| compound | symmetry | system | theory | remark | result |
|---|---|---|---|---|---|
| Si | #227 | under a constant hydrostatic pressure of 8 GPa, in tension along [100], other stresses relaxed, stress and strain counted from the hydrostatic state | RPBE | past the first instability in r2SCAN | tensile stress (true) at 22.5% extension 28.8 GPa; tensile stress (true) at 23.8% extension 28.7 GPa; tensile stress (true) at 25% extension 27.8 GPa |
| rearranged form of bare C54-TiSi2(001), after adsorbing 15.3 Cl per nm² | - | removal of one surface atom as TiCl3(g), 1.57 nm² cell | RPBE//r²SCAN+rVV10 | not checked against measurements; a rebuilt layer, which a real surface needn't reach; an upper bound | ΔE_rem (minimum over sites found, any ligands supplied by the surface) 1.22 eV |